Simulation summary

Compound	Symmetry	System	Functional	Remark	Result
hydroxylated MgO(111) surface with 13.1 bridging OH groups per nm²	-	surface O atom (bonded to H and Mg, and to Si of the adsorbate; donating an H bond to O; 0.7 Å above the adsorbate-free surface's top heavy atom) beside intact adsorbed SiH2Cl2, areal coverage of 1.09 per square nanometer	HSE06 ΔSCF on r2SCAN+rVV10 geometries	its lab check passed, but had no case like this; at best metastable, as a reacted form is lower; a bond of the surface opens	O 1s BE (vs. E_vac of the adsorbate-free surface, one-point calibration to experiment) 535.36 eV; O 1s core-level shift with respect to the substrate line 3.28 eV
germanium dangling bond with two Si back-bonds and one Ge back-bond near the SiO₂/Si₀.₇₅Ge₀.₂₅(001) interface, Si₀.₇₅Ge₀.₂₅ relaxed	-	0.9 Å into the Si0.75Ge0.25 from interface 1, total charge +1, reaction: Ge-H → bare Ge + H in a nearby bond	HSE06	one path at one site in one model; the products have a lower arrangement; this method missed its lab check	backward barrier 0.32 eV
hafnium zirconate (HfZrO₄)	Pc	(V_O + V_O) complex, two O sites: 2 Hf + 1 Zr at d̄ = 2.11 Å, and 2 Hf + 2 Zr at d̄ = 2.19 Å, M = 0 μB (q = -2), 1 μB (q = -3)	DD-r2SCAN + one-dimensional multiphonon theory with HSE06 coupling	one charge is never the lowest (negative U); the carrier changes its orbital on the way; from an extrapolated curve; such values missed their lab check badly, and real capture can be far faster	electron capture cross section by direct multiphonon emission at 300 K for the defect in charge state -2 7.1e-18 cm²
3C-carborundum	-	(Hᵢ + C_Si) complex, 3C polytype, charge 0, C3v symmetry, local vibrational mode: the 2nd highest of 5, a bend or wag of H across its bond to C, 2-fold degenerate	PBEsol at r2SCAN's lattice	may lie within the host's longitudinal optical band	ν_harm 964 cm^-1